Computed values

crystal, case, theory, shortest Ru-Ru distance within the cluster [Å], shortest distance to a surface O atom [Å], net Bader charge on the cluster [e], net Hirshfeld spin moment on the cluster [μB], adhesion energy against the free cluster frozen in this shape (positive if bound) [eV]
a 2-atom Ru cluster on bare wurtzite ZnO(10-10), lowest flat-lying form, r²SCAN+rVV10, 2.16, 2.03, 0.42, 3.8, 4.06